Calculated properties

An ultrathin sheet of platinum diselenide (PtSe2) was studied in PBE+SOC, where its E_vac − E_CBM equals 4.4 eV. GaAlCO (space group P3m1) (+3.6% uniaxial strain along [0001]) was studied in PBEsol, where its lowest zone-centre optic mode frequency (negative when imaginary) equals 148.6 1/cm. Within PBE+D3(BJ), Mo3 Re1 S5 Se3 (space group P3m1, No. 156) is found to have a magnetic moment per atom of 0.0 μB/atom. Within r²SCAN, V4CN3 (space group P3m1) (at 1.5 GPa) is found to have an a-axis length of 3.030 Å, a length of lattice vector c of 10.80 Å, a ρ of 4.984 g cm⁻³, an average nearest-neighbor distance ⟨d_NN⟩ of 1.880 Å, a distance from carbon to the closest atom in its first coordination shell of 1.902 Å and a longest C bond length in the first coordination shell of 1.928 Å. LaSiGeTaO8 (space group I-4m2) (+1.5% biaxial strain in the (100) plane, other dimensions held) was studied in PBEsol, where its theoretical band gap equals 2.9 eV. Within PBEsol, Co1 Ge1 Ni1 Si1 (space group Pm, No. 6) is found to have an average DOS within approximately ±0.2 eV of the Fermi level of 0.379 states/eV per atom. Ni2GeSi (space group P21/m) (+2% uniaxial strain along [010]) was studied in PBE, where its average DOS within approximately ±0.2 eV of the Fermi level equals 0.300 states/eV per atom, its ΔE vs. the undeformed cell equals 1.676 meV atom⁻¹ and its tension-positive uniaxial stress equals 1.832 GPa. Within WC, Al1 Co2 Pt1 (space group Pmmm, No. 47) is found to have a magnetic moment per atom of 0.6 μB/atom.